DFT results

*Ru(CH3)Cl(CO)3 → *RuCl(CO)3 + *CH3 on the Al-terminated (100) facet of RuAl was studied in optB88-vdW//rev-vdW-DF2 (remark: this method puts whole depositions too far uphill), where its ΔE_rxn (species adsorbed separately) equals -0.85 eV.
Within r²SCAN, H_i near the SiO2/Si(001) interface in model 2 (1.9 Å into the Si from interface 2, bonded to 2 Si at charge +1, bonded to 1 Si at charge -1) (remark: one site in one model; shallow levels aren't counted) is found to have a thermodynamically stable charge state with the Fermi level at the Si valence band maximum of 1 e and a stable charge q with the Fermi energy at the bottom of the Si conduction band of -1 e.
An O atom (bonded to 2 Ga and 1 Zn; 2.88 Å from the defect) at interstitial H (charge +1; as a hydroxyl; nearest metals Ga at 2.3 Å, Ga at 2.7 Å, In at 2.8 Å, Zn at 2.9 Å and In at 3.0 Å) in amorphous InGaZnO4 generated with a cooling rate of 3 K/ps was studied in r²SCAN (remark: not checked against measurements; a learned potential made the glass; includes a lasting rearrangement of the glass; without the cell's charged background, about 0.2 eV higher per unit of positive charge; with the core hole its sign may differ), where its initial-state ΔBE(O 1s) vs. the O mean in the defect-free film equals 0.10 eV and its defect-induced initial-state shift in the O 1s binding energy of the same atom equals -0.29 eV.
An O atom (neighbours Ga at 1.87 Å (which has 4 O), Ga at 1.95 Å (5 O), In at 2.16 Å (5 O), Zn at 2.24 Å (6 O)) in amorphous In-Ga-Zn oxide (In:Ga:Zn = 2:2:1) (defect-free, quenched sample 3) was studied in r2SCAN ΔSCF (remark: not checked against measurements; a learned potential made the glass), where its O 1s chemical shift in binding energy, referenced to the average of all O sites in the defect-free film equals 0.58 eV.
Within r2SCAN+rVV10, SrTiO3 perovskite containing 1 strontium vacancy and 1 oxygen vacancy per 8 formula units (lowest arrangement found, stress-free, space group Cm, pseudocubic axes a ≤ b ≤ c) (remark: not checked against measurements; functionals disagree on whether it's polar; the cell is polar, so this may be a frozen ferroelectric's response; omits the quantum motion that keeps real SrTiO3 non-polar; includes local shifts around the defects) is found to have an ionic polarization calculated from formal charges of 14.3 μC/cm².
An F atom (bonded to Ta; F-Ta 1.88 Å) of intact adsorbed TaF5 on clean Ru(0001) (coverage 0.99 per nm²) was studied in RPBE ΔSCF on r2SCAN+rVV10 geometries (remark: not checked against measurements; a charge-transfer final state, so the main line may lie higher), where its F 1s XPS chemical shift from F in the 1.84 Å F–Ta bond of gas-phase TaF5 (work function of the adsorbate-free surface added) equals -4.32 eV.
the gas-phase dissociation Mg(tBu)Cl → MgCl + tBu was studied in CCSD(T)//ωB97X-D3(BJ) (remark: not checked against measurements), where its bond dissociation energy D_0 equals 2.14 eV.
Within optB88-vdW//rev-vdW-DF2, the reaction SiF2I* → SiFI* + F* on Si-terminated tetragonal MoSi2(112) (remark: the same calculation in rev-vdW-DF2 missed its lab check; only an estimate, as no saddle converged) is found to have a forward barrier Ea,fwd, referenced to the adsorbed reactant of 0.40 eV.
Within TASK on r2SCAN geometries, boron-doped silicon (Fd-3m) with a substitutional dopant concentration of 7.7×10²⁰ cm⁻³ (1.56 at.%) (periodic array of neutral dopants, at the undoped r2SCAN lattice, no spin-orbit coupling) (remark: the same calculation in HSE06 missed its lab check) is found to have a computed change in the gap between the host-like VBM and CBM on doping of -0.017 eV.
the Ba–Ba pair (neutral atoms, isolated) (lowest electronic state found) was studied in scalar-relativistic r2SCAN, where its highest occupied molecular orbital (HOMO) energy at r = 1.4 Å equals -3.30 eV, its highest occupied molecular orbital (HOMO) energy at r = 1.5 Å equals -3.32 eV, its highest occupied molecular orbital (HOMO) energy at r = 1.6 Å equals -3.30 eV, its highest occupied molecular orbital (HOMO) energy at r = 1.8 Å equals -2.68 eV, its highest occupied molecular orbital (HOMO) energy at r = 2 Å equals -2.66 eV and its highest occupied molecular orbital (HOMO) energy at r = 2.2 Å equals -2.61 eV.
hexafluorobutadiene adsorbed on bare β-Ga2O3(010) (coverage 0.73 per nm², intact) was studied in RPBE-D3//r2SCAN+rVV10 (remark: not checked against measurements; the surface is metastable, as it has a lower form; at best metastable, as a reacted form is lower in r2SCAN+rVV10; a bond of the surface opens), where its E_slab+ads − E_slab − E_ads,free equals -1.66 eV.
Within r²SCAN, the hcp Ru(0001) / L12 Al3Lu(111) junction (listed from the bottom up, matched at 13:3 surface cells, strained by up to 2.3%, each crystal's close-packed rows turned from the last one's by 16°) (remark: this method missed its lab check; an idealized interface) is found to have a Wa for Al3Lu over Ru of 3.92 J/m2.